When Fe$_{2}$SN$_{3}$ (Pm, #6) is calculated with MS1, the net spin moment is 0.12 μB per atom.
We ran r²SCAN+rVV10 on a freestanding sheet of FeNiTe (P$\bar{3}$m1, #164) (1 layer thick) (remark: doubtful: differences from other cells or methods may come from unequal k-meshes, smearings or other settings) and found that its net spin moment is 1.11 μB per atom.
When the CoNi$_{2}$Zn (11$\bar{2}$0) surface (R$\bar{3}$m, #166) (thickness t = 3.8 Å) is calculated with DFT (PBEsol), the net spin moment is 0.71 μB per atom.
When a (110) film of MnFe2PdNi2 (about 7 Å thick, with Pt for the outermost Mn) is calculated with DFT (PBEsol), the net spin moment is 1.57 μB per atom.